Q: What does harmonic transition-state theory on RPBE//rev-vdW-DF2 give for the reaction HMe-amd* → Me-amd* + H* on Al-terminated Ni2Al3(10-11) (HMe-amd: N,N'-dimethylacetamidine, Me-amd: N,N'-dimethylacetamidinate)?
A: The log10 of the rate constant of the forward reaction in s⁻¹ at 200 °C is 6.2, the log10 of the rate constant of the forward reaction in s⁻¹ at 300 °C is 7.6, the log10 of the rate constant of the forward reaction in s⁻¹ at 400 °C is 8.6, the log10 of the reverse rate constant in s⁻¹ at 300 °C, per site at unit coverages is -2.4 and the log10 of the reactive sticking probability at 300 °C is -1.9.

Task: estimate the harmonic transition-state theory on rev-vdW-DF2 result for the reaction Ir(C2H4)2(Cp)* → Ir(C2H4)2* + (Cp)* on Ir(211) precovered with 7.7 O per nm² (lateral cell area: 1.82 nm²) (remark: this method missed its lab check on clean surfaces' barriers; the barrier may be too high, as the path starts above the reactants' lowest state; a lower path may have been missed; DFT didn't follow the whole path; may be too fast, as any rise to the separated fragments isn't counted).
Answer: log10 of the rate constant of the forward reaction in s⁻¹ at 200 °C -1.1, log10 of the rate constant of the forward reaction in s⁻¹ at 300 °C 1.2 and log10 of the rate constant of the forward reaction in s⁻¹ at 400 °C 2.8

Task: estimate the harmonic transition-state theory on optB88-vdW//rev-vdW-DF2 result for the reaction CH2C(O)CHCC* → CH2CCHCC* + O* on Al-terminated NiAl(100) (remark: the same calculation in rev-vdW-DF2 missed its lab check on barriers; no saddle was found on the path).
Answer: log10 of the rate constant of the forward reaction in s⁻¹ at 200 °C 6.3, log10 of the rate constant of the forward reaction in s⁻¹ at 300 °C 7.7, log10 of the rate constant of the forward reaction in s⁻¹ at 400 °C 8.6 and log10 of the reverse rate constant in s⁻¹ at 300 °C, per site at unit coverages 4.1

Q: What does harmonic transition-state theory on r2SCAN+rVV10//rev-vdW-DF2 give for the reaction Cu(hfac)(cod)* → Cu(cod)* + hfac* on Al-terminated θ-CuAl2(001) precovered with 3.8 C2H5 per nm² (1.83 nm² cell, cod: 1,5-cyclooctadiene, hfac: hexafluoroacetylacetonate) (remark: the same calculation in rev-vdW-DF2 missed its lab check on clean surfaces' barriers; the layer rearranges into a higher form than its reference, and a lower one may exist; an adsorbed state may be short-lived; it may split as it lands; may be too fast, as any rise to the separated fragments isn't counted)?
A: The log10 of the rate constant of the forward reaction in s⁻¹ at 200 °C is 10.0, the log10 of the rate constant of the forward reaction in s⁻¹ at 300 °C is 10.5 and the log10 of the rate constant of the forward reaction in s⁻¹ at 400 °C is 10.9.

Q: What does harmonic transition-state theory on optB88-vdW//rev-vdW-DF2 give for the reaction Ru(CH2CHCHCH2)(PhEt)* → Ru(CH2CHCHCH)(PhEt)* + H* on Ru(0001) precovered with 7.5 NH per nm² (1.59 nm² cell, PhEt: ethylbenzene) (remark: the same calculation in rev-vdW-DF2 missed its lab check on clean surfaces' barriers; an adsorbate's ring lies on the surface, and has nearly left its metal; the layer has a lower arrangement that the search missed; the barrier may be far too high, as the path may not begin at the reactant's lowest pose; may be too fast, as any rise to the separated fragments isn't counted)?
A: The log10 of the rate constant of the forward reaction in s⁻¹ at 200 °C is 2.5, the log10 of the rate constant of the forward reaction in s⁻¹ at 300 °C is 4.5 and the log10 of the rate constant of the forward reaction in s⁻¹ at 400 °C is 5.9.

Q: What does harmonic transition-state theory on rev-vdW-DF2 give for CHCHCCHCHCHCO(ads) → CHCHCCHCHCHC(ads) + O(ads) on the Rh(100) surface (remark: this method missed its lab check on barriers)?
A: The log10 of the rate constant of the forward reaction in s⁻¹ at 200 °C is -2.6, the log10 of the rate constant of the forward reaction in s⁻¹ at 300 °C is 0.1, the log10 of the rate constant of the forward reaction in s⁻¹ at 400 °C is 2.0 and the log10 of the reverse rate constant in s⁻¹ at 300 °C, per site at unit coverages is 1.5.

Task: estimate the harmonic transition-state theory on optB88-vdW//rev-vdW-DF2 result for the reaction H2O* → OH* + H* on Si-terminated HfSi(210) (axes b < c < a) (remark: the same calculation in rev-vdW-DF2 missed its lab check on barriers).
Answer: log10 of the rate constant of the forward reaction in s⁻¹ at 200 °C 8.2, log10 of the rate constant of the forward reaction in s⁻¹ at 300 °C 8.9, log10 of the rate constant of the forward reaction in s⁻¹ at 400 °C 9.5, log10 of the reverse rate constant in s⁻¹ at 300 °C, per site at unit coverages 2.4 and log10 of the reactive sticking probability at 300 °C 0.0

Task: estimate the harmonic transition-state theory on RPBE//rev-vdW-DF2 result for the reaction Ta(CH3O)5(NH2)* → Ta(CH3OH)(CH3O)4(NH)* on N-terminated ε-TaN(10-11) (remark: the barrier may be far too high, as the path may not begin at the reactant's lowest pose; only an estimate, as no saddle converged).
Answer: log10 of the rate constant of the forward reaction in s⁻¹ at 200 °C 10.2, log10 of the rate constant of the forward reaction in s⁻¹ at 300 °C 11.0, log10 of the rate constant of the forward reaction in s⁻¹ at 400 °C 11.6 and decadic logarithm of the backward rate coefficient in s⁻¹ at 300 °C 9.2

Q: What does harmonic transition-state theory on rev-vdW-DF2 give for the reaction AlH3(N(CH3)3)* → AlH3* + N(CH3)3* on Al-terminated γ-TiAl(110) precovered with 7.3 Br per nm² (lateral cell area: 1.37 nm²) (remark: this method missed its lab check on clean surfaces' barriers; the surface itself rearranges; the layer rearranges into a lower form than its reference; an adsorbed state may be short-lived; it may split as it lands; the layer has a lower arrangement that the search missed; the barrier may be too high, as the path starts above the reactants' lowest state; the saddle has no imaginary mode on a rigid slab; counts from the reactant's rearranged layer; the top may be too high, as its layer is in a higher form than the reactant's; may include a further rebuilding of the surface; may be too fast, as any rise to the separated fragments isn't counted)?
A: The log10 of the rate constant of the forward reaction in s⁻¹ at 200 °C is 2.3, the log10 of the rate constant of the forward reaction in s⁻¹ at 300 °C is 4.2 and the log10 of the rate constant of the forward reaction in s⁻¹ at 400 °C is 5.5.

Task: estimate the harmonic transition-state theory on optB88-vdW//rev-vdW-DF2 result for the reaction RuCp2* + H* → Ru(Cp)* + CpH* on Al/Ru-terminated RuAl(110) (remark: the same calculation in rev-vdW-DF2 missed its lab check on barriers; the path may rise further; a lower path, on which other bonds change too, may exist; only an estimate, as no saddle converged).
Answer: common logarithm of the rate constant of the forward reaction in s⁻¹ per site, at 200 °C and unit coverages 0.6, common logarithm of the rate constant of the forward reaction in s⁻¹ per site, at 300 °C and unit coverages 2.6, common logarithm of the rate constant of the forward reaction in s⁻¹ per site, at 400 °C and unit coverages 4.0 and log10 of the reverse rate constant in s⁻¹ at 300 °C, per site at unit coverages -10.2

Q: What does harmonic transition-state theory on r2SCAN+rVV10//rev-vdW-DF2 give for Zr(C₂H₄)I₃* splitting into ZrI₃* and C₂H₄* on the (110) facet of D0₂₃-ZrAl₃, Al-terminated (remark: the same calculation in rev-vdW-DF2 missed its lab check on barriers; no saddle was found on the path)?
A: The log10 of the rate constant of the forward reaction in s⁻¹ at 200 °C is 5.8, the log10 of the rate constant of the forward reaction in s⁻¹ at 300 °C is 7.3, the log10 of the rate constant of the forward reaction in s⁻¹ at 400 °C is 8.3 and the log10 of the reverse rate constant in s⁻¹ at 300 °C, per site at unit coverages is 10.6.

Q: What does harmonic transition-state theory on rev-vdW-DF2 give for the surface reaction Si₃H₈* → SiH₃SiHSiH₃* + H* on the (110) face of CsCl-type RuSi with mixed Ru–Si termination and 2.1 preadsorbed C(CH2)3 per nm² (0.97 nm² cell, tmm: trimethylenemethane) (remark: this method missed its lab check on clean surfaces' barriers; an adsorbate has partly split; it may split as it lands; the barrier may be far too high, as the path may not begin at the reactant's lowest pose)?
A: The log10 of the rate constant of the forward reaction in s⁻¹ at 200 °C is 1.8, the log10 of the rate constant of the forward reaction in s⁻¹ at 300 °C is 4.1 and the log10 of the rate constant of the forward reaction in s⁻¹ at 400 °C is 5.7.

Task: estimate the harmonic transition-state theory on optB88-vdW//rev-vdW-DF2 result for the reaction Si2Cl6* → SiCl2SiCl3* + Cl* on Ni/Si-terminated NiSi(010) (axes b < a < c) (remark: the same calculation in rev-vdW-DF2 missed its lab check on barriers; DFT didn't follow the whole path).
Answer: log10 of the rate constant of the forward reaction in s⁻¹ at 200 °C 8.6, log10 of the rate constant of the forward reaction in s⁻¹ at 300 °C 9.2, log10 of the rate constant of the forward reaction in s⁻¹ at 400 °C 9.7, log10 of the reverse rate constant in s⁻¹ at 300 °C, per site at unit coverages -2.2 and log10 of the reactive sticking probability at 300 °C -2.0

Task: estimate the harmonic transition-state theory on r2SCAN+rVV10//rev-vdW-DF2 result for H₂O* → OH* + H* on Mo(110) already carrying 5.3 × 10¹⁴ Cl adatoms/cm² (lateral cell area: 1.12 nm²) (remark: the same calculation in rev-vdW-DF2 missed its lab check on clean surfaces' barriers).
Answer: log10 of the rate constant of the forward reaction in s⁻¹ at 200 °C 6.3, log10 of the rate constant of the forward reaction in s⁻¹ at 300 °C 7.4, log10 of the rate constant of the forward reaction in s⁻¹ at 400 °C 8.2 and log10 of the reverse rate constant in s⁻¹ at 300 °C, per site at unit coverages -3.2

Task: estimate the harmonic transition-state theory on RPBE//rev-vdW-DF2 result for the reaction Co(iPr-amd)2* → Co(iPr-amd)* + iPr-amd* on Si-terminated CoSi2(111) precovered with 4.0 CH3 per nm² (1.49 nm² cell, iPr-amd: N,N'-diisopropylacetamidinate) (remark: the surface itself rearranges; the program warned about an electronic state; a lower path may have been missed; DFT didn't follow the whole path; may be too fast, as any rise to the separated fragments isn't counted; may be bound too weakly, as this method favours another spin; the reactant is unbound in this method, so this means little).
Answer: log10 of the rate constant of the forward reaction in s⁻¹ at 200 °C -37.1, log10 of the rate constant of the forward reaction in s⁻¹ at 300 °C -29.1 and log10 of the rate constant of the forward reaction in s⁻¹ at 400 °C -23.6

Task: estimate the harmonic transition-state theory on optB88-vdW//rev-vdW-DF2 result for iodine transfer from SiCl₂I* to the Sc/Si-terminated ScSi(010) surface (c < a < b axis convention) to give SiCl₂* and I* (remark: the same calculation in rev-vdW-DF2 missed its lab check on barriers; further bonds break past the saddle).
Answer: log10 of the rate constant of the forward reaction in s⁻¹ at 200 °C 11.6, log10 of the rate constant of the forward reaction in s⁻¹ at 300 °C 11.7, log10 of the rate constant of the forward reaction in s⁻¹ at 400 °C 11.8 and log10 of the reverse rate constant in s⁻¹ at 300 °C, per site at unit coverages 0.7

Task: estimate the harmonic transition-state theory on r2SCAN+rVV10//rev-vdW-DF2 result for AlCl₃(ad) → AlCl₂(ad) + Cl(ad) on Al/Sc-terminated Al₃Sc(111) precovered with 16.4 × 10¹⁴ Al atoms/cm² (lateral cell area: 1.16 nm²) (remark: the same calculation in rev-vdW-DF2 missed its lab check on clean surfaces' barriers; the surface itself rearranges; an adsorbed state may be short-lived; may be too fast, as any rise to the separated fragments isn't counted; further bonds break past the saddle).
Answer: log10 of the rate constant of the forward reaction in s⁻¹ at 200 °C 8.4, log10 of the rate constant of the forward reaction in s⁻¹ at 300 °C 9.2 and log10 of the rate constant of the forward reaction in s⁻¹ at 400 °C 9.8

Task: estimate the harmonic transition-state theory on r2SCAN+rVV10//rev-vdW-DF2 result for the reaction SiH2Cl2* → SiH2Cl* + Cl* on Si-terminated C54-TiSi2(111) precovered with 3.9 (Cp) per nm² (lateral cell area: 1.82 nm²) (remark: the same calculation in rev-vdW-DF2 missed its lab check on clean surfaces' barriers; the layer has a lower arrangement that the search missed; the barrier may be too high, as the path starts above the reactants' lowest state; only an estimate, as no saddle converged; further bonds break past the saddle).
Answer: log10 of the rate constant of the forward reaction in s⁻¹ at 200 °C -1.8, log10 of the rate constant of the forward reaction in s⁻¹ at 300 °C 0.4, log10 of the rate constant of the forward reaction in s⁻¹ at 400 °C 2.0 and decadic logarithm of the reactive sticking coefficient at 300 °C in the absence of blocking by the layer -12.5

Task: estimate the harmonic transition-state theory on r2SCAN+rVV10//rev-vdW-DF2 result for the surface step Ni(CH₂CHCH₂)* → Ni(CH₂CCH₂)* + H* on the Ni termination of δ-Ni₂Si(100) (cell axes b < a < c) covered beforehand with 8.6 SiCl per nm² (lateral cell area: 1.05 nm²) (remark: the same calculation in rev-vdW-DF2 missed its lab check on clean surfaces' barriers; the layer rearranges into a lower form than its reference; the layer has a lower arrangement that the search missed; counts from the reactant's rearranged layer; the top may be too high, as its layer is in a higher form than the reactant's; a lower path may have been missed; no saddle, and the path may rise further).
Answer: log10 of the rate constant of the forward reaction in s⁻¹ at 200 °C -17.4, log10 of the rate constant of the forward reaction in s⁻¹ at 300 °C -12.3 and log10 of the rate constant of the forward reaction in s⁻¹ at 400 °C -8.7

Task: estimate the harmonic transition-state theory on r2SCAN+rVV10//rev-vdW-DF2 result for the reaction Ni(Me-amd)* → Ni* + Me-amd* on Si-terminated NiSi2(111) precovered with 15.6 Ni per nm² (1.15 nm² cell, Me-amd: N,N'-dimethylacetamidinate) (remark: the same calculation in rev-vdW-DF2 missed its lab check on clean surfaces' barriers; the saddle has no imaginary mode on a rigid slab).
Answer: log10 of the rate constant of the forward reaction in s⁻¹ at 200 °C 5.6, log10 of the rate constant of the forward reaction in s⁻¹ at 300 °C 6.8, log10 of the rate constant of the forward reaction in s⁻¹ at 400 °C 7.6 and log10 of the reverse rate constant in s⁻¹ at 300 °C, per site at unit coverages 9.6

Q: What does harmonic transition-state theory on RPBE//rev-vdW-DF2 give for the reaction NbCl5* + H* → NbCl4* + HCl* on Si-terminated NbSi2(10-12) precovered with 9.8 H per nm² (1.53 nm² cell) (remark: the surface itself rearranges; the layer rearranges into a higher form than its reference, and a lower one may exist; may be too fast, as any rise to the separated fragments isn't counted)?
A: The common logarithm of the rate constant of the forward reaction in s⁻¹ per site, at 200 °C and unit coverages is -2.2, the common logarithm of the rate constant of the forward reaction in s⁻¹ per site, at 300 °C and unit coverages is 0.6 and the common logarithm of the rate constant of the forward reaction in s⁻¹ per site, at 400 °C and unit coverages is 2.6.

Task: estimate the harmonic transition-state theory on optB88-vdW//rev-vdW-DF2 result for dissociation of adsorbed HBr into adsorbed Br and H on Si-terminated Mo₃Si(110) precovered with 7.4 Br per nm² (lateral cell area: 1.35 nm²) (remark: the same calculation in rev-vdW-DF2 missed its lab check on clean surfaces' barriers; the layer rearranges into a higher form than its reference, and a lower one may exist).
Answer: log10 of the rate constant of the forward reaction in s⁻¹ at 200 °C 0.9, log10 of the rate constant of the forward reaction in s⁻¹ at 300 °C 2.9, log10 of the rate constant of the forward reaction in s⁻¹ at 400 °C 4.3, log10 of the reverse rate constant in s⁻¹ at 300 °C, per site at unit coverages 4.3 and decadic logarithm of the reactive sticking coefficient at 300 °C in the absence of blocking by the layer -9.1

Q: What does harmonic transition-state theory on r2SCAN+rVV10//rev-vdW-DF2 give for the surface reaction between Zn(C₂H₅)₂* and WCl₅* giving Zn(C₂H₅)₂Cl* and WCl₄* on tungsten (110) (remark: the same calculation in rev-vdW-DF2 missed its lab check on barriers; only an estimate, as no saddle converged)?
A: The common logarithm of the rate constant of the forward reaction in s⁻¹ per site, at 200 °C and unit coverages is 3.2, the common logarithm of the rate constant of the forward reaction in s⁻¹ per site, at 300 °C and unit coverages is 5.2 and the common logarithm of the rate constant of the forward reaction in s⁻¹ per site, at 400 °C and unit coverages is 6.4.

Task: estimate the harmonic transition-state theory on r2SCAN+rVV10//rev-vdW-DF2 result for the reaction Al(EtCp)(CH3)2* → Al(EtCp)(CH3)* + CH3* on Al/Ir-terminated IrAl(110) (remark: the same calculation in rev-vdW-DF2 missed its lab check on barriers; an adsorbate's ring lies on the surface, and has nearly left its metal).
Answer: log10 of the rate constant of the forward reaction in s⁻¹ at 200 °C 10.7, log10 of the rate constant of the forward reaction in s⁻¹ at 300 °C 11.1, log10 of the rate constant of the forward reaction in s⁻¹ at 400 °C 11.3 and log10 of the reverse rate constant in s⁻¹ at 300 °C, per site at unit coverages 7.4

Q: What does harmonic transition-state theory on rev-vdW-DF2 give for decomposition of adsorbed Al(CH₃)F to adsorbed AlF and adsorbed CH₃ on the Pt(111) surface (remark: this method missed its lab check on barriers; a bond is so stretched that an adsorbate may be little more than its pieces)?
A: The log10 of the rate constant of the forward reaction in s⁻¹ at 200 °C is 12.4, the log10 of the rate constant of the forward reaction in s⁻¹ at 300 °C is 12.4 and the log10 of the rate constant of the forward reaction in s⁻¹ at 400 °C is 12.4.

Task: estimate the harmonic transition-state theory on rev-vdW-DF2 result for the reaction Hf(NH2)I4* → Hf(NH2)I3* + I* on Hf/N-terminated HfN(100) (remark: this method missed its lab check on barriers).
Answer: log10 of the rate constant of the forward reaction in s⁻¹ at 200 °C 9.5, log10 of the rate constant of the forward reaction in s⁻¹ at 300 °C 10.1, log10 of the rate constant of the forward reaction in s⁻¹ at 400 °C 10.4 and log10 of the reverse rate constant in s⁻¹ at 300 °C, per site at unit coverages 2.2

Task: estimate the harmonic transition-state theory on RPBE//rev-vdW-DF2 result for the elementary step SiH₂I₂* → SiHI₂* + H* on CoSi(100) (Co/Si termination, CO precoverage 3.4 nm⁻²) (lateral cell area: 1.17 nm²) (remark: an adsorbed state may be short-lived).
Answer: log10 of the rate constant of the forward reaction in s⁻¹ at 200 °C 11.2, log10 of the rate constant of the forward reaction in s⁻¹ at 300 °C 11.5 and log10 of the rate constant of the forward reaction in s⁻¹ at 400 °C 11.8

Q: What does harmonic transition-state theory on optB88-vdW//rev-vdW-DF2 give for the reaction CuCl* + Al* → AlCl* + Cu* on Al/Cu-terminated η2-CuAl(001) (axes b < c < a) (remark: the same calculation in rev-vdW-DF2 missed its lab check on barriers; the saddle is only one stage's, and another may be higher; DFT didn't follow the whole path)?
A: The common logarithm of the rate constant of the forward reaction in s⁻¹ per site, at 200 °C and unit coverages is 5.4, the common logarithm of the rate constant of the forward reaction in s⁻¹ per site, at 300 °C and unit coverages is 6.7, the common logarithm of the rate constant of the forward reaction in s⁻¹ per site, at 400 °C and unit coverages is 7.7 and the log10 of the reverse rate constant in s⁻¹ at 300 °C, per site at unit coverages is 9.3.

Q: What does harmonic transition-state theory on optB88-vdW//rev-vdW-DF2 give for the surface reaction Mo(NH₃)(CO)₅(ads) → Mo(CO)₅(ads) + NH₃(ads) on Mo/N-terminated β-Mo₂N(001) (remark: the same calculation in rev-vdW-DF2 missed its lab check on barriers; only an estimate, as no saddle converged; further bonds break past the saddle)?
A: The log10 of the rate constant of the forward reaction in s⁻¹ at 200 °C is 3.0, the log10 of the rate constant of the forward reaction in s⁻¹ at 300 °C is 4.9 and the log10 of the rate constant of the forward reaction in s⁻¹ at 400 °C is 6.2.

Q: What does harmonic transition-state theory on r2SCAN+rVV10//rev-vdW-DF2 give for the reaction SiH3CH3* → CH3* + SiH3* on Si-terminated PtSi(011) (axes b < a < c) precovered with 15.8 Si per nm² (lateral cell area: 1.58 nm²) (remark: the same calculation in rev-vdW-DF2 missed its lab check on clean surfaces' barriers; the search may have missed a lower arrangement of the layer)?
A: The log10 of the rate constant of the forward reaction in s⁻¹ at 200 °C is -8.1, the log10 of the rate constant of the forward reaction in s⁻¹ at 300 °C is -4.7, the log10 of the rate constant of the forward reaction in s⁻¹ at 400 °C is -2.2 and the log10 of the reactive sticking probability at 300 °C is -16.8.